Calculated properties

According to PBEsol, Sn3B2S6 [R-3m] has a ΔEf of -0.29 eV atom⁻¹.
At the r2SCAN level, NiRh2 [Immm] shows a ΔEf of 0.04 eV atom⁻¹.
According to r2SCAN+rVV10, Ta2Co2AlSb [I-42d] has a ΔEf of -0.34 eV atom⁻¹.
According to r2SCAN, SrCaY2Co2Ru2Si4 [P4mm] has a ΔEf of -0.68 eV atom⁻¹.
According to r2SCAN, VAg6Al2 [I4/mmm] has a ΔEf of -0.07 eV atom⁻¹.
At the r2SCAN level, delafossite YCuO2 [R-3m] shows a ΔEf of -2.59 eV atom⁻¹.
At the r2SCAN level, BaCoN [Pnma] shows a ΔEf of -0.53 eV atom⁻¹.
According to r2SCAN, Sr2SeS [R-3m] has a ΔEf of -2.42 eV atom⁻¹.